Computed values

crystal  case  functional  remark  log10 of the uptake rate ratio of Pt(111) to SiO$_2$ at 150 °C
bare Pt(111) vs. a-SiO$_2$ (4.1 OH/nm²)  initial uptake of HfCl4 after the inhibitor (dimethylamino)trimethylsilane (100 Pa; a full layer wherever it stays), p$_{precursor}$ = 10 Pa  transition-state theory on r²SCAN+rVV10 (no better than guessing on published processes)  this method missed its lab check on sticking probabilities; first steps on ideal surfaces, not a film's selectivity; one patch of a glass that a learned potential made; the slab has a lower form; this approach missed its lab check on selectivity; uptake on Pt(111) is rough; uptake on SiO2 may be too high  9.6